Simulation summary

HfSn2S3Se3, lead at the tin position (next to 4 S and 2 Se) in a sheet, 25% Pb-doped
functional: DFT-HSE06
geometric thickness (center to center of the outermost atoms): 3.080 angstrom
mean distance between the dopant and its 6 nearest neighbours: 2.710 angstrom
per-atom area change ΔA/A0: 1.244 %

CsHSe, thin film exposing the (100) face, ~10 Å thick, indexed on the ordered crystal's axes, outermost Cs replaced by Tl
functional: DFT-PBEsol
geometric thickness (center to center of the outermost atoms): 6.054 angstrom
first-neighbor distance from a substitutional site to the film's host atoms: 2.872 angstrom

ordered Sb2S0.5Te2.5, neutral sulfur-on-antimony antisite (site 3 of 4) in a sheet, 20 atoms/cell
functional: DFT-PBEsol
geometric thickness (center to center of the outermost atoms): 7.601 angstrom
avg. 1NN radial relaxation around the defect (+ outward, − inward): 0.059 angstrom
largest displacement magnitude among host-lattice atoms: 1.032 angstrom

ordered HfS0.5Se1.5, arsenic at the sulfur position in a sheet, 25% As-doped
functional: DFT-r2SCAN
geometric thickness (center to center of the outermost atoms): 3.220 angstrom
mean distance between the dopant and its 3 nearest neighbours: 2.639 angstrom
per-atom area change ΔA/A0: -0.432 %

HfZr2S3Se3, neutral vacant sulfur site (next to 1 Hf and 2 Zr) in a sheet, 27 atoms/cell
functional: DFT-r2SCAN
geometric thickness (center to center of the outermost atoms): 3.200 angstrom
avg. 1NN radial relaxation around the defect (+ outward, − inward): 0.345 angstrom
largest displacement magnitude among host-lattice atoms: 0.354 angstrom

LaH2I (space group No. 164), two-dimensional (2D) nanosheet, 2-layer
functional: HSE06+D3
geometric thickness (center to center of the outermost atoms): 19.39 angstrom
average interlayer distance d: 11.52 angstrom

MnSnS4, neutral vacant tin site in a sheet, 36 atoms/cell
functional: DFT-HSE06
geometric thickness (center to center of the outermost atoms): 3.713 angstrom
avg. 1NN radial relaxation around the defect (+ outward, − inward): -0.287 angstrom
largest displacement magnitude among host-lattice atoms: 0.759 angstrom

Ga3TeSeS, aluminum at the gallium position (next to 1 Ga, 1 S and 2 Te) in a sheet, 5.56% Al-doped
functional: DFT-HSE06
geometric thickness (center to center of the outermost atoms): 4.980 angstrom
mean distance between the dopant and its 4 nearest neighbours: 2.494 angstrom
per-atom area change ΔA/A0: 0.078 %